| Crystal | Space group | Theory | Remark | Energy of mixing ΔE_mix (reference states: FePd8Cu2 and FePd8Ni2, both in space group C2/m) [meV per atom] |
|---|---|---|---|---|
| FePd8CuNi | Cm | r2SCAN+rVV10 | doubtful: it includes the strain energy of another functional's geometry | 1.931 |